Simulation summary

At the PBEsol+SOC level, RhIrFe$_2$Ti$_4$ [P4/nmm] (2 + 2 superlattice) shows a mean density of states in a window of roughly ±0.4 eV centred on E$_F$ of 0.817 states/eV per atom, a largest single-site spin moment (m$_{max}$) of 1.119 μ_B and a maximum magnitude of the site-projected orbital moment of 0.012 μ_B.
At the MS0 level, FeMnTa$_8$P$_2$ [P422] (1 + 1 superlattice) shows a mean density of states in a window of roughly ±0.4 eV centred on E$_F$ of 0.759 states/eV per atom, a DOS spin polarization near E$_F$ of -8.81 % and a largest single-site spin moment (m$_{max}$) of 1.382 μ_B.
At the OFR2 level, Mo2AsP [Pmm2] (2 + 2 superlattice) shows a mean density of states in a window of roughly ±0.4 eV centred on E$_F$ of 0.455 states/eV per atom.
At the r2SCAN+SOC level, Zr$_4$SeS [C2/m] shows a mean density of states in a window of roughly ±0.4 eV centred on E$_F$ of 0.544 states/eV per atom.
At the DFT-PBEsol level, Ni$_3$CuRhTa [R3m] shows a mean density of states in a window of roughly ±0.4 eV centred on E$_F$ of 0.977 states/eV per atom.
At the DFT-HSE06 level, SnY$_2$Ge [C2/m] (4 + 4 superlattice) shows a mean density of states in a window of roughly ±0.4 eV centred on E$_F$ of 0.410 states/eV per atom.
At the DFT-r2SCAN level, Al$_2$GaInSb$_4$ [P222] shows a mean density of states in a window of roughly ±0.4 eV centred on E$_F$ of 0.352 states/eV per atom.
According to optB88-vdW, RhPtCa$_2$Si$_2$ [P$\bar{4}$m2] (1 + 1 superlattice) has a mean density of states in a window of roughly ±0.4 eV centred on E$_F$ of 0.572 states/eV per atom.